{"formula": "the aqueous equilibrium [Ir(H2O)6]³⁺ + C2H2N3⁻ ⇌ [Ir(C2H3N3)(OH)(H2O)4]²⁺ + H2O", "case": "ligand, in any protonation state: 1,2,4-triazole", "xc": "r2SCAN-D4/SMD//B3LYP-D4 with 12 explicit outer waters", "remark": "the same calculation in ωB97M-V/SMD missed its lab check; the method's mean absolute error on like measurements is 2.9 log units", "log10 of the binding constant at 25 °C": 20.2}
{"formula": "β-Si3N4(0001) surface terminated with 6.0 NH2 and 6.0 NH per nm²", "case": "band of the antisymmetric N-H stretch of weakly hydrogen-bonded NH2 bonded to Si (2 modes per cell) at the reacting site after the step Ru(dmbd)(CO)3 → Ru(dmbd)(CO)2* + CO (dmbd = 2,3-dimethylbutadiene), cell area 1.5 nm²", "xc": "DFT (PBEsol)", "remark": "such values missed their lab check in r2SCAN+rVV10; the product may have lower forms", "harmonic wavenumber (intensity-weighted mean) [cm-1]": 3519}
{"formula": "bare Pt(111)", "case": "band of the Pt-O stretch of O bonded to Mo and Pt (mixed with the skeletal bend at Mo bonded to Cl, two O and three Pt; one mode per cell) at the reacting site after the step MoO2Cl2 → MoO2Cl* + Cl*, 1.1 nm² cell", "xc": "DFT (PBEsol)", "remark": "not checked against measurements; the product may have lower forms", "infrared intensity (per cell, field normal to the surface) [km/mol]": 6.2}
{"formula": "fluorinated (0001)-oriented alpha-phase Al2O3, fluorine areal density 10.2×10¹⁴ cm⁻²", "case": "ligand transfer F* + Ga(NMe2)3 → NMe2* + GaF(NMe2)2, which hands NMe2 to a top Al atom (originally bonded to 2 O and 2 F), 1.37 nm² surface cell", "xc": "rev-vdW-DF2//r2SCAN+rVV10", "remark": "not checked against measurements; the starting site has a lower form", "adsorption energy before reaction (negative if bound) [eV]": -1.91, "reaction energy (from the separated reactants to the separated products) [eV]": 0.06, "reaction energy (from the separated reactants to the adsorbed products, before desorption) [eV]": -1.52, "desorption energy of the gaseous product [eV]": 1.58}
{"formula": "gaseous GaMe3(py)⁻", "case": "doublet, anion of: trimethyl(pyridine)gallium", "xc": "ωB97X-D3(BJ)", "zero-point energy [eV]": 5.266}
{"formula": "gas-phase silylation Ni(CH2CHCH2)Cp + Si2Cl6 → Ni(SiCl3)Cp + SiCl3CH2CHCH2", "xc": "r2SCAN-D4//ωB97X-D3(BJ)", "remark": "not checked against measurements; a ground state's spin is unsure", "reaction enthalpy at 298 K [kJ/mol]": 53.3}
{"formula": "HfN", "sg": "#225", "case": "substitutional In on the Hf site (In_Hf), element-rich limits at μi = μi(pure element) or where a vacancy formation energy reaches zero, other compounds neglected", "xc": "RPBE on r2SCAN geometries", "remark": "not checked against measurements", "solution energy (Hf-rich, In from bulk In) [eV]": 4.71, "solution energy (N-rich, In from bulk In) [eV]": 3.94}
{"formula": "perovskite BaZrO3 with 1 Zr for Ba and 1 Ba vacancy in 8 formula units", "case": "lowest arrangement found, stress-free, space group Pmm2, pseudocubic axes a ≤ b ≤ c, single domain at 0 K and fixed strain", "xc": "r2SCAN+rVV10 with PBEsol's Born charges and ε∞", "remark": "not checked against measurements; the cell is polar, so this may be a frozen ferroelectric's response", "permittivity between fields of ±1 MV/cm (along b)": 35.4, "polarization induced by 1 MV/cm (along b) [μC/cm²]": 3.05, "energy density stored at 1 MV/cm (along b) [J/cm³]": 1.52}
{"formula": "calcium and tungsten co-doped tetragonal-phase ZrO2 (P42/nmc), at 3.12% and 3.12% of cation sites, respectively", "case": "unstressed, disorder represented by a single Zr30CaWO64 quasirandom cell", "xc": "r2SCAN+rVV10", "effective coordination number of Ca": 7.7, "mean bond length of Ca [Å]": 2.344, "effective coordination number of Zr": 6.6, "mean bond length of Zr [Å]": 2.152, "effective coordination number of W": 4.1, "mean bond length of W [Å]": 1.824}
{"formula": "bare Nb(110) surface", "case": "ordered monolayer of the phosphonic acid C4H11O3P (R-PO(OH)2 → RPO3H* + ½ H2, R = butyl), 3.72 molecules/nm², 2 per cell", "xc": "r2SCAN+rVV10 on rev-vdW-DF2 geometries", "remark": "this kind of calculation missed its lab check; such changes were mostly too negative", "change in work function on coating [eV]": -2.23}
{"formula": "reaction AlH3(N(CH3)3)* → AlH3* + N(CH3)3* on Ir(111) precovered with 6.8 Cl per nm²", "case": "surface cell area 1.03 nm²", "xc": "harmonic transition-state theory on optB88-vdW//rev-vdW-DF2", "remark": "the same calculation in rev-vdW-DF2 missed its lab check on clean surfaces' barriers; only an estimate, as no saddle converged; may be too fast, as any rise to the separated fragments isn't counted", "log10 of the reaction probability per collision from the gas (300 °C, if the layer doesn't block it)": 0.0}
{"formula": "C-type Y2O3", "case": "substitutional Al on the Y site (Al_Y), q = +1, S = 1/2, 6-fold coordinated Y site with a mean O–Y distance of 2.28 Å, approximate C1 symmetry", "xc": "DD-PBE0 on HSE06 geometries", "net spin on all the Al atoms [electrons]": -0.01, "net spin on all the O atoms [electrons]": 1.03, "net spin on all the Y atoms [electrons]": -0.03}
{"formula": "HfZrO4", "sg": "Pc", "case": "La on Zr's site next to Ti on Hf's site, polar orthorhombic phase, Hf and Zr in alternate (001) planes, charge -1", "xc": "r2SCAN meta-GGA", "Bader charge of O (mean over 2 atoms 3.2 Å from the defect's centre) [e]": -1.32, "Bader charge of Zr (one atom 3.4 Å from the defect's centre) [e]": 2.65, "Bader charge of O (one atom 3.4 Å from the defect's centre) [e]": -1.35, "Bader charge of O (one atom 3.5 Å from the defect's centre) [e]": -1.31, "Bader charge of O (mean over 2 atoms 3.8 Å from the defect's centre) [e]": -1.31, "Bader charge of O (one atom 3.9 Å from the defect's centre) [e]": -1.33}
{"formula": "amorphous 1:1:2 indium-gallium-zinc oxide", "case": "Zn atom (neighbours O at 1.91, 1.92 and 1.99 Å; nearest metal Zn at 2.74 Å; 2.15 Å from the defect) with the most spin in its sphere at an O vacancy with one H 4.3 Å away (charge 0; as H on metal; the missing O was bonded to 2 In and 2 Zn; the metals nearest to the vacant site are Zn at 1.9 Å, In at 2.1 Å, Zn at 2.2 Å, Zn at 2.6 Å and Zn at 3.2 Å)", "xc": "LAK on r2SCAN geometries", "remark": "not checked against measurements; a learned potential made the glass; it may ionize in a larger cell; the isotropic part lacks core polarization; this form is never the stable one in HSE06", "isotropic ⁶⁷Zn hyperfine coupling [MHz]": 183, "principal ⁶⁷Zn hyperfine value (smallest in size) [MHz]": 174, "principal ⁶⁷Zn hyperfine value (middle in size) [MHz]": 176, "principal ⁶⁷Zn hyperfine value (largest in size) [MHz]": 199}
{"formula": "GaAs(110) with all Ga on-top sites singly occupied by OH and all As on-top sites by H", "case": "band of the antisymmetric Mo-O stretch of O bonded to Mo (one mode per cell) at the reacting site after the step O-H* + MoO2Cl2 → O-MoO2Cl* + HCl, cell area 1.4 nm²", "xc": "r2SCAN+rVV10", "remark": "the product may have lower forms", "harmonic wavenumber [cm-1]": 955, "harmonic wavenumber with D in place of H [cm-1]": 952}
{"formula": "reaction of [Fe(C6H5N3)(H2O)5]³⁺ with C6H5N3 in water to yield [Fe(C6H5N3)2(H2O)4]³⁺ and H2O", "case": "ligand, in any protonation state: benzotriazole", "xc": "LC-ωPBE-D3(BJ)/SMD//B3LYP-D4 with no outer waters", "remark": "the same calculation in ωB97M-V/SMD missed its lab check; the method's mean absolute error on like measurements is 10.4 log units", "log10 of the binding constant at 25 °C": 3.3}
{"formula": "h-BN", "case": "substitutional C on the B site (C_B), total magnetic moment 0 μB for q = +1 and 1 μB for q = 0", "xc": "HISS", "mass-weighted displacement ΔQ between the charge states (+1/0) [amu^½ Å]": 0.70, "largest displacement of an atom between the charge states (+1/0) [Å]": 0.14}
{"formula": "bare Mo(110)", "case": "band of the rock of CH3 bonded to C (mixed with the C-C stretch of CH3 bonded to C; the lower in wavenumber of 2 such; one mode per cell) at the reacting site after the step EtSH → SEt* + H* (EtSH dissociates at a bond to H), 1.1 nm² cell", "xc": "r2SCAN+rVV10", "remark": "the product may have lower forms", "share of the named motion in the band [%]": 47}
{"formula": "amorphous 1:2:1 indium-gallium-zinc oxide", "case": "Ga atom (with a share of the trapped electrons; neighbours O at 1.92, 1.92 and 1.99 Å; nearest metal Zn at 2.44 Å; 1.73 Å from the defect) at an O vacancy holding one H (charge -1; as H on metal; the missing O was bonded to 2 In and 1 Ga; nearest metals Zn at 1.6 Å, Ga at 1.7 Å, In at 2.3 Å, In at 2.5 Å and In at 3.7 Å)", "xc": "r2SCAN meta-GGA", "remark": "a learned potential made the glass; metals trap two of the electrons, and in HSE06 such forms are almost never as stable as charge +1", "gain of s electrons in the atom's sphere (relative to the same atom without the defect)": 0.14}
{"formula": "hydroxylated (101) face of α-cristobalite SiO2 with 4.9 OH nm⁻² present as single silanols", "case": "those unreacted O-H bonds that were held in place (6 per cell) around the step O-SiH3* + H2O → O-SiH2(OH)* + H2 (earlier: SiH3(NiPr2) binds at O-H and loses NiPr2 as HNiPr2), cell area 1.6 nm²", "xc": "finite-field PBEsol", "remark": "not checked against measurements; the product may have lower forms; each bond is taken as a local mode", "summed infrared intensity of their stretches (after the step, field normal to the surface) [km/mol]": 42}
{"formula": "zinc-blende AlP", "sg": "F-43m", "case": "Rh on Al's site", "xc": "DD-RSH-CAM", "distance from the Rh atom to its nearest neighbour, P (charge -1) [Å]": 2.37, "displacement of the Rh atom from the lattice site (charge -1) [Å]": 0.02}
{"formula": "the gas-phase ion-pair formation e⁻ + SiH2(SMe) → SiH2⁻ + SMe⁺ (rearranged) + e⁻", "xc": "CCSD(T)//ωB97X-D3(BJ)", "remark": "not checked against measurements", "thermochemical threshold energy at 0 K [eV]": 9.49}
{"formula": "CoSi2", "sg": "#225", "case": "V_Co–Ar complex", "xc": "RPBE on rescaled r2SCAN geometries", "remark": "not checked against measurements", "log10 of the vacancies per host atom needed to trap half of the Ar (100 °C)": -19.7, "log10 of the vacancies per host atom needed to trap half of the Ar (400 °C)": -10.7, "log10 of the vacancies per host atom needed to trap half of the Ar (800 °C)": -6.6}
{"formula": "4H-SiC", "sg": "P63mc", "case": "Fe on Si's site, on the hexagonal site of Si, net spin 4 μB at charge 0 and 5 μB at charge -1", "xc": "r2SCAN meta-GGA", "remark": "such values missed their lab check", "relaxation energy (charge 0, from the geometry of charge -1) [eV]": 0.26, "Huang Rhys factor (charge 0, from the geometry of charge -1)": 3.8, "effective phonon energy (charge 0, along the 0/-1 configuration coordinate) [meV]": 56, "relaxation energy (charge -1, from the geometry of charge 0) [eV]": 0.30, "Huang Rhys factor (charge -1, from the geometry of charge 0)": 4.2, "effective phonon energy (charge -1, along the 0/-1 configuration coordinate) [meV]": 61}
{"formula": "zinc-blende GaP", "sg": "#216", "case": "substitutional Nb on the Ga site (Nb_Ga), total magnetic moment 2 μB for q = 0 and 1 μB for q = -1", "xc": "HSE06 hybrid DFT", "remark": "the spin is unsure; such values missed their lab check", "relaxation energy (charge 0, from the geometry of charge -1) [eV]": 0.08, "Huang Rhys factor (charge 0, from the geometry of charge -1)": 3.1, "effective phonon energy (charge 0, along the 0/-1 configuration coordinate) [meV]": 23, "relaxation energy (charge -1, from the geometry of charge 0) [eV]": 0.08, "Huang Rhys factor (charge -1, from the geometry of charge 0)": 3.0, "effective phonon energy (charge -1, along the 0/-1 configuration coordinate) [meV]": 23}
{"formula": "alpha-quartz GeO2", "sg": "#152", "case": "Y–H complex (Y_Ge–H_i), charge 0, C1 symmetry, local vibrational mode: the 3rd highest of 4, mostly of atoms other than the defect's H, in a phonon gap", "xc": "r2SCAN meta-GGA", "remark": "its lab check passed, but had no case like this", "harmonic wavenumber [cm-1]": 672, "harmonic wavenumber (72-site cell, one k-point) [cm-1]": 681, "harmonic wavenumber (D in place of the defect's H) [cm-1]": 650, "harmonic wavenumber (¹⁸O in place of ¹⁶O at an O 0.98 Å from the defect's H) [cm-1]": 645}
{"formula": "amorphous In-Zn oxide (In:Zn = 1:3)", "case": "O atom (bonded to 4 Zn; 3.06 Å from the defect) at an O vacancy holding one H (charge +1; as H on metal; the missing O was bonded to 1 In and 3 Zn; nearest metals In at 1.8 Å, Zn at 2.1 Å, Zn at 2.2 Å, Zn at 2.2 Å and In at 3.3 Å)", "xc": "r2SCAN meta-GGA", "remark": "not checked against measurements; a learned potential made the glass; without the cell's charged background, about 0.2 eV higher per unit of positive charge; with the core hole its sign may differ", "initial-state O 1s binding-energy shift (relative to its element's mean in the defect-free film) [eV]": 0.13, "initial-state O 1s binding-energy shift (relative to the same atom without the defect) [eV]": 0.05}
{"formula": "diamond cubic Si", "sg": "#227", "case": "B–Se complex (B_Si–Se_Si), charge 0, spin 1/2, about Cs symmetry, nucleus: Si with 3 Si at 2.34 to 2.35 Å and 1 Se at 2.51 Å, 4.02 Å from the atom with the most spin", "xc": "HSE06 hybrid DFT", "remark": "probably depends on the cell's size; the isotropic part lacks core polarization", "principal ²⁹Si hyperfine value (smallest in size) [MHz]": -8.18, "principal ²⁹Si hyperfine value (middle in size) [MHz]": -8.22, "principal ²⁹Si hyperfine value (largest in size) [MHz]": -37.9}
{"formula": "substitutional Zn on an Al site near the amorphous Al2O3/amorphous InGa3Zn2O8 interface", "case": "5-coordinated site (all O) in amorphous Al2O3, 4.8 Å away from interface 2", "xc": "HISS", "remark": "one site in one model; shallow levels aren't counted; a stable charge may be missing", "stable charge across the gap of amorphous InGa3Zn2O8 [e]": -1}
{"formula": "AlCl3 on Al/Ni-terminated NiAl(110) with preadsorbed Cp (3.7 nm⁻²)", "case": "surface cell area 1.64 nm²", "xc": "optB88-vdW//rev-vdW-DF2", "remark": "the same calculation in rev-vdW-DF2 missed its lab check on clean surfaces; an adsorbed state may be short-lived", "adsorption energy (negative if bound) [eV]": -1.31}
{"formula": "Ga2O3 (amorphous)", "case": "O atom (neighbours Ga at 1.84 Å (which has 4 O), Ga at 1.86 Å (4 O), Ga at 1.87 Å (3 O); 2.72 Å from the defect) at interstitial H (charge -1; as H on metal; nearest metals Ga at 1.5 Å, Ga at 2.6 Å, Ga at 2.6 Å, Ga at 2.7 Å and Ga at 3.4 Å)", "xc": "HSE06 ΔSCF on r2SCAN geometries", "remark": "not checked against measurements; a learned potential made the glass; usually not the lowest form at this charge; without the cell's charged background, about 0.2 eV higher per unit of positive charge", "core-level O 1s binding-energy shift (relative to its element's mean in the defect-free film) [eV]": 0.08}
{"formula": "N on Si's site near the interface of Si3N4 on Si(001)", "case": "4.3 Å into the Si from interface 1", "xc": "TASK", "remark": "one site in one model; the same calculation in HSE06 missed its lab check", "transition level above valence band of Si (+1/-1) [eV]": 0.73}